{"formula": "near-interface oxygen vacancy in a-SiO2/a-InGaZnO4", "case": "a-InGaZnO4 side, 1.2 Å from interface 2, site with 3 In nearest neighbors", "xc": "HSE", "remark": "one site in one model", "total spin magnetisation in charge state -2 [μ_B]": 0.00, "nearest In–In spacing across the vacancy for q = -2 [angstrom]": 2.90}